BeCd2S2Se (Imm2)
functional: GGA-PBEsol
E_f: -0.7 eV atom⁻¹

MgGeO3 (R32)
functional: r²SCAN
E_f: -2.3 eV atom⁻¹
lab value: MgGeO3 (phase not stated): formation enthalpy -1208.3 kJ/mol, or -2.5046 eV/atom (298 K)